First-principles data

[G0W0@ωB97X-D3(BJ)//ωB97X-D3(BJ)] gaseous GeH3(SiMe3), name: (trimethylsilyl)germane: negative of the energy of occupied level 7 relative to vacuum, counted from the highest, degenerate levels grouped = 15.5 eV, negative of the energy of occupied level 8 relative to vacuum, counted from the highest, degenerate levels grouped = 18.2 eV
[DFT-HSE06] Si vacancy near the interface of SiO2 on the (11-20) face of 4H-SiC, in 4H-SiC, 3.8 Å from interface 1, site coordinated by 4 C (remark: one site in one model; this method missed its lab check): E(-2/-3) − EV, with EV of amorphous SiO2 = 5.28 eV, (-2/-3) charge transition level below the CBM of amorphous SiO2 = 2.20 eV
[DFT-HSE06] In3AlAs4 [P-43m], K on Al's site, an ordered alloy: distance between K and its nearest neighbor As in the -2 charge state = 2.99 Å, off-center distance of the K dopant, charge state -2 = 1.04 Å
[DD-PBE0 on HSE06 geometries] zinc-blende InP [F-43m], cadmium–carbon defect pair (Cd_In–C_P), charge -1, spin 1/2, about C3v symmetry, nucleus: In with 4 P at 2.56 to 2.57 Å, 6.24 Å from the atom with the most spin, mean of 3 alike (remark: rough, as it's sensitive to the k-mesh; the isotropic part lacks core polarization): A_iso(¹¹⁵In) = 3.09 MHz, ¹¹⁵In dipolar hyperfine coupling T (A∥ = A_iso + 2T) = 2.85 MHz
[HSE06-D3(BJ)//r²SCAN+rVV10] α-cristobalite SiO2(101) with 4.9 × 10¹⁴ Si-CH3 cm⁻², etch step (*O)3Si(CH3) + HF(g) + NH3(g) → (*O)2SiF(CH3) + *OH + NH3(g) (HF breaking the Si-O back bond, with NH3 as the proton's relay), periodic slab with a lateral area of 1.63 nm² (remark: not checked against measurements): pre-reaction coadsorption energy of the two molecules (negative values indicate binding) = -0.97 eV, net energy change from isolated reactants to isolated products = 0.14 eV, reaction energy E_rxn (separated reactants to separated products, best of the sites sampled) = -0.36 eV, energy of reaction from infinitely separated reactants to surface-bound products prior to desorption = -0.04 eV
[r²SCAN+rVV10 on rev-vdW-DF2 geometries] bare monoclinic ZrO2(-111), ordered monolayer of the carboxylic acid C8H8O2 (R-COOH → RCOO* + H*, R = benzyl, H* on a surface anion), 4.51 molecules per nm², 2 per cell (remark: not checked against measurements): energy of reaction per attached molecule starting from the unfunctionalised substrate and the gas (negative if downhill) = -2.42 eV
[optB88-vdW//rev-vdW-DF2] the reaction Ru(acac)2(CO)2* → Ru(acac)(CO)2* + acac* on Ru(0001) precovered with 5.7 CO per nm², 1.59 nm² cell, acac: acetylacetonate (remark: the same calculation in rev-vdW-DF2 missed its lab check on clean surfaces' barriers; a lower path may have been missed; DFT didn't follow the whole path): forward barrier Ea,fwd, referenced to the adsorbed reactant = 0.91 eV
[transition-state theory with Eckart tunneling on ωB97M-V//ωB97X-D3(BJ)] exchange reaction RhCl3(g) + Si2H6(g) → RhHCl2(g) + SiH3SiH2Cl(g) (remark: not checked against measurements; in ωB97M-V at 300 °C it's limited by collisions, so only an upper bound; a ground state's spin is unsure; needs a change of spin, so may be far slower; overstated, as the saddle lies below the reactants; a path in another spin may be far faster): common logarithm of the high-pressure-limit reaction probability per collision at 100 °C on the triplet potential energy surface = 0.0, common logarithm of the high-pressure-limit reaction probability per collision at 200 °C on the triplet potential energy surface = 0.0, common logarithm of the high-pressure-limit reaction probability per collision at 300 °C on the triplet potential energy surface = -0.1, common logarithm of the high-pressure-limit reaction probability per collision at 400 °C on the triplet potential energy surface = -0.4
[PBEsol ΔSCF on r²SCAN+rVV10 geometries] β-Si3N4 (0001) with surface densities of 6.0 nm⁻² for NH2 and 6.0 nm⁻² for NH, N atom (in a molecule with no bond to the surface; bonded to N and C) of intact adsorbed benzotriazole, 0.67 nm⁻² coverage (remark: not checked against measurements; less sure, as electrons probably drifted into a level that the hole pulls down): core-level N 1s binding-energy shift (relative to N bonded to N and C in gaseous benzotriazole) = -1.71 eV
[HISS] m-HfO2, nickel at an interstitial site, spin-polarized, total moment 0 μB at charge state 0 and 1 μB at charge state -1 (remark: a lower electronic state was found; one charge is never the lowest (negative U); from an extrapolated curve; such values missed their lab check): energy released on relaxing charge state -1 from the equilibrium geometry of charge state 0 to its own = 1.01 eV, Huang–Rhys factor S for relaxation in charge state -1 from the geometry of charge state 0 = 26
[RPBE//rev-vdW-DF2] N2H4 adsorbed on Ir(211) precovered with 1.6 (Cp) per nm², 1.82 nm² cell (remark: the same calculation in rev-vdW-DF2 missed its lab check on clean surfaces; the clean surface's cell may differ in width): change in adsorbate binding energy from the clean surface (positive = weakened, negative = strengthened) = 0.50 eV
[DFT-HSE06] monoclinic Ga2O3, vacancy–nitrogen defect pair (V_Ga–N_O), Ga site: 4-fold O coordination, mean distance 1.84 Å, O site: 3-fold Ga coordination, mean distance 1.87 Å, net moment 1 μB (q = +1) and 2 μB (q = 0), metastable geometry for q = +1 (remark: it has rearranged away from the named sites; the same atoms are lower as another defect; one charge is never the lowest (negative U); one vibration describes it poorly; the host also self-traps holes; from an extrapolated curve; such barriers missed their lab check, and real ones can be far lower): nonradiative hole capture barrier in the Marcus approximation, charge state 0 before capture = 0.01 eV